{"compound": "Hf3Si", "space_group": "I-4", "method": "DFT-HSE06", "remark": "doubtful: it includes the strain energy of another functional's geometry", "formation energy [eV per atom]": -0.54}
{"compound": "Sc2HfGa", "space_group": "P4/mmm", "system": "(110) surface, 9.0 Å film", "method": "DFT-PBEsol", "density of states within about 0.2 eV of the Fermi level [states/eV per atom]": 1.252}
{"compound": "Y4ZrSi3", "space_group": "P-31m", "system": "substitutional vanadium on the zirconium site, 1-in-4 replacement", "method": "DFT (LDA)", "remark": "doubtful: it includes the strain energy of another functional's geometry", "substitution energy [eV]": 0.97}
{"compound": "Y2MnS4", "space_group": "Cmc21", "system": "substitutional arsenic on the sulfur site (As_S) (site 4 of 4), 1-in-16 replacement", "method": "r²SCAN+rVV10", "remark": "not the ground state", "net spin moment of the cell [μB]": 19, "largest spin moment on one atom [μB]": 4.470}
{"compound": "In7GaSe6S2", "space_group": "P3m1", "system": "substitutional cadmium on the indium site (Cd_In) (site 2 of 7), 1-in-21 replacement", "method": "HSE06+D3(BJ)", "remark": "doubtful", "net spin moment of the cell [μB]": 0.987}
{"compound": "Mn3Fe2Ge3", "space_group": "P63/mcm", "system": "Mo substituting for Fe, 1 in 8", "method": "MS-B86bl", "remark": "doubtful: it includes the strain energy of another functional's geometry", "substitution energy [eV]": 0.28}
{"compound": "NiAu2", "system": "slab cut parallel to the (001) plane, roughly 13 Å in thickness, outermost Au sites occupied by Ag", "method": "DFT-r2SCAN", "remark": "doubtful", "work function [eV]": 4.09}
{"compound": "FeTa2O6", "space_group": "C2/m", "method": "DFT-HSE06", "net magnetic moment [μB per atom]": 0.44}